Calculated properties

Formula	Symmetry	System	Method	Remark	Result
(2×1)-reconstructed Si<sub>0.5</sub>Ge<sub>0.5</sub>(100) surface with each dimer atom capped by a single H	-	band of the bend of GeH bonded to Ge and two Si (2 modes per cell) at the reacting site after the step Si-H* + Hf(NEtMe)4 → Si-Hf(NEtMe)3* + HNEtMe, 1.2 nm² cell	rev-vdW-DF2	one random arrangement of the alloy; the product may have lower forms	harmonic wavenumber (intensity-weighted mean) 536 cm-1
cubic Al<sub>2</sub>Sc	Fd-3m	isolated [110] wire in vacuum, 0.62 nm in diameter,, 9 atoms per repeat, as Al6Sc3	RPBE on rescaled r²SCAN geometries	functionals differ widely on its moments	density of states at the Fermi level 0.695 states/(eV atom)
hydroxylated monoclinic HfO2(001), with 7.6 bridging OH per nm²	-	surface Hf atom (bonded to 6 O, and to F of the adsorbate; 1.0 Å below the adsorbate-free surface's top heavy atom) beside reacted HF (split into F (on Hf) and H (on O)), coverage 0.95 per nm²	HSE06 ΔSCF on r²SCAN+rVV10 geometries	its lab check passed, but had no case like this; other products may be lower; less sure for a transition metal in a compound	core-level Hf 4f7/2 binding-energy shift (relative to the substrate's own line) 0.46 eV
surface reaction MoF<sub>6</sub>* + SiCl<sub>3</sub>* ⟶ MoF<sub>5</sub>* + SiCl<sub>3</sub>F* on the Si-terminated Mo<sub>5</sub>Si<sub>3</sub>(110) slab	-	-	rev-vdW-DF2	this method missed its lab check; further bonds break past the saddle	activation barrier from the separately adsorbed reactants 1.60 eV
anatase TiO<sub>2</sub>(001) hydroxylated to 4.7 terminal OH groups/nm²	-	N atom (bonded to H and 2 C) of intact adsorbed imidazole, coverage 0.78 per nm²	r²SCAN ΔSCF on r²SCAN+rVV10 geometries	the real surface's full reconstruction is left out	core-level N 1s binding energy (from the vacuum level of the adsorbate-free surface, calibrated to one measured line) 407.11 eV
extra Tl atom in FSG dielectric (SiOF) (7% F)	-	charge +3, Fermi level at mid-gap, mean over cells' lowest sites	r²SCAN+rVV10 on r²SCAN geometries	not checked against measurements; the glass is a bond-switching model	solution energy (against bulk Tl) 9.50 eV; solution energy (against a free Tl atom) 7.15 eV
W	Im-3m	adsorbed atomic N on the (110) surface, unreconstructed, with the step along [1-11], on the vicinal (5 4 -1) surface with terraces 11.6 Å wide, one N per 8.2 Å of step, with N at the step, bonded to 2 W of the step's edge	GGA-PBEsol	not checked against measurements; on a coarse k-mesh; may be a saddle	energy above its best site at the step 0.36 eV
zinc-blende ZnSe	F-43m	As on Zn's site, charge +1, no free-carrier scattering, 1e20 defects/cm³	PBEsol (partly with r²SCAN force constants) + T-matrix and Boltzmann transport	the same calculation in r2SCAN missed its lab check on dopants that give free carriers; the defect's scattering is probably a little low; from a small supercell, whose images affect the defect strongly	lattice thermal conductivity at 200 K 15.6 W/(m K); lattice thermal conductivity at 400 K 8.60 W/(m K); lattice thermal conductivity at 600 K 5.81 W/(m K)